Computed values

C13H20O4 (C2); r²SCAN+rVV10; average QTAIM charge of C: 0.33 e; average QTAIM charge of H: 0.02 e; average QTAIM charge of O: -1.18 e
C14H6Ag2N2O10U (P-1, No. 2); r²SCAN+rVV10; average QTAIM charge of Ag: 0.71 e; average QTAIM charge of U: 3.06 e; average QTAIM charge of C: 0.65 e; average QTAIM charge of O: -1.16 e; average QTAIM charge of N: -1.34 e; average QTAIM charge of H: 0.12 e
Ag4Ba3Bi4 (Immm, No. 71); r²SCAN+rVV10; average QTAIM charge of Ba: 1.25 e; average QTAIM charge of Ag: -0.22 e; average QTAIM charge of Bi: -0.72 e
Al2Cu2MgPd2Ti (P-4m2, No. 115); r2SCAN; average QTAIM charge of Mg: 1.61 e; average QTAIM charge of Ti: 1.46 e; average QTAIM charge of Pd: -1.94 e; average QTAIM charge of Cu: -0.87 e; average QTAIM charge of Al: 1.28 e
CePt2Sn (P63/mmc, No. 194); r2SCAN; average QTAIM charge of Ce: 1.66 e; average QTAIM charge of Pt: -1.11 e; average QTAIM charge of Sn: 0.56 e
AgSe2TeY4 (P2/m, No. 10); r²SCAN+rVV10; average QTAIM charge of Ag: -1.86 e; average QTAIM charge of Y: 1.67 e; average QTAIM charge of Te: -1.57 e; average QTAIM charge of Se: -1.63 e
Fr3NbS3Te (R3m, No. 160); r²SCAN+rVV10; average QTAIM charge of Fr: 0.80 e; average QTAIM charge of Nb: 1.83 e; average QTAIM charge of Te: -1.05 e; average QTAIM charge of S: -1.06 e
Cu5Pt4Rh (P-1, No. 2); r2SCAN; average QTAIM charge of Rh: 0.04 e; average QTAIM charge of Pt: -0.43 e; average QTAIM charge of Cu: 0.33 e
AuBi2Ni (P-3m1, No. 164); r2SCAN; average QTAIM charge of Ni: -0.13 e; average QTAIM charge of Au: -0.55 e; average QTAIM charge of Bi: 0.34 e
Heusler AuCuZn2; r2SCAN; average QTAIM charge of Cu: 0.02 e; average QTAIM charge of Au: -0.90 e; average QTAIM charge of Zn: 0.44 e
CuF6Ir (P-1, No. 2); r²SCAN+U; average QTAIM charge of Cu: 1.48 e; average QTAIM charge of Ir: 2.22 e; average QTAIM charge of F: -0.62 e
Mg3Rh2Si3 (Pnma, No. 62); r2SCAN; average QTAIM charge of Mg: 1.60 e; average QTAIM charge of Rh: -2.12 e; average QTAIM charge of Si: -0.19 e
Ba3CoC4 (C2/m); r2SCAN; average QTAIM charge of Ba: 1.27 e; average QTAIM charge of Co: -0.17 e; average QTAIM charge of C: -0.91 e
Co5Pt7 (Cm, No. 8); r2SCAN; average QTAIM charge of Co: 0.52 e; average QTAIM charge of Pt: -0.37 e
Cm (Fm-3m); r2SCAN; average QTAIM charge on Cm: 0.00 e
Ag2Y3Zr (P4/mmm, No. 123); r2SCAN; average QTAIM charge of Y: 1.38 e; average QTAIM charge of Zr: -0.98 e; average QTAIM charge of Ag: -1.58 e
AlCu6Zn2 (C2/m, No. 12); r2SCAN; average QTAIM charge of Cu: -0.27 e; average QTAIM charge of Zn: 0.09 e; average QTAIM charge of Al: 1.43 e
SrCaZn2 (R3m); r2SCAN; average QTAIM charge of Sr: 1.13 e; average QTAIM charge of Ca: 0.95 e; average QTAIM charge of Zn: -1.04 e
La2P4Rh3Ti (P-4m2, No. 115); r2SCAN; average QTAIM charge of La: 1.57 e; average QTAIM charge of Ti: 1.39 e; average QTAIM charge of Rh: -0.52 e; average QTAIM charge of P: -0.75 e
Cl4InKRb2 (P2/m, No. 10); r²SCAN+rVV10; average QTAIM charge of Rb: 0.85 e; average QTAIM charge of K: 0.86 e; average QTAIM charge of In: 0.77 e; average QTAIM charge of Cl: -0.83 e
YCuOS (Pmmn); r2SCAN; average QTAIM charge of Y: 2.16 e; average QTAIM charge of Cu: 0.51 e; average QTAIM charge of O: -1.45 e; average QTAIM charge of S: -1.21 e
Sc5TaRu6 (Cmmm); r2SCAN; average QTAIM charge of Sc: 1.49 e; average QTAIM charge of Ta: 1.16 e; average QTAIM charge of Ru: -1.44 e
TaZn3Zr4 (P4/mmm, No. 123); r2SCAN; average QTAIM charge of Zr: 1.06 e; average QTAIM charge of Ta: -0.99 e; average QTAIM charge of Zn: -1.08 e
NiPdZr2 (Amm2, No. 38); r2SCAN; average QTAIM charge of Zr: 1.54 e; average QTAIM charge of Ni: -1.38 e; average QTAIM charge of Pd: -1.70 e